First-principles data

elemental silicon-I, Zn_Si-Fe_i pair, charge 0, spin 2, about Cs symmetry, nucleus: Si with 4 Si at 2.34 to 2.41 Å and 1 Fe at 2.48 Å, 2.48 Å from the atom with the most spin, mean of 2 alike by DD-PBE0 on HSE06 geometries (remark: the isotropic part lacks core polarization) -> ²⁹Si isotropic hyperfine coupling constant 3.01 MHz, ²⁹Si anisotropic hyperfine parameter b (with A∥ = a + 2b) 1.10 MHz
β-trisilicon tetranitride (P63/m, hexagonal), C_Si defect, charge +1, spin 1/2, about Cs symmetry, nucleus: Si with 4 N at 1.72 to 1.73 Å, 1.72 Å from the atom with the most spin by HSE06 (remark: the isotropic part lacks core polarization) -> ²⁹Si isotropic hyperfine coupling constant 30.4 MHz, ²⁹Si anisotropic hyperfine parameter b (with A∥ = a + 2b) 0.69 MHz
4H-SiC (P63mc), vacancy of Si, 4H polytype, charge -1, spin 3/2, on the hexagonal site of Si, about C3v symmetry, nucleus: Si with 4 C at 1.89 Å, 4.66 Å from the atom with the most spin, mean of 3 alike by r²SCAN on HSE06 geometries (remark: the isotropic part lacks core polarization) -> ²⁹Si isotropic hyperfine coupling constant -1.57 MHz, ²⁹Si anisotropic hyperfine parameter b (with A∥ = a + 2b) -0.30 MHz
α-quartz silicon dioxide, V_Si defect, charge -1, spin 1/2, about C1 symmetry, nucleus: Si with 4 O at 1.61 to 1.64 Å, 3.68 Å from the atom with the most spin by r²SCAN on HSE06 geometries (remark: this charge is never the stable one; the isotropic part lacks core polarization) -> ²⁹Si isotropic hyperfine coupling constant 1.13 MHz, ²⁹Si anisotropic hyperfine parameter b (with A∥ = a + 2b) 0.37 MHz